* Ni(pz-NH2)[Pt(CN)4] under −1.5% strain: r2SCAN-D4 binding energy Eb of adsorbed SO2 72.9 kJ mol⁻¹, binding energy Eb of adsorbed CO2 42.6 kJ mol⁻¹, limiting pore aperture 3.7 Å, void fraction 46.7 %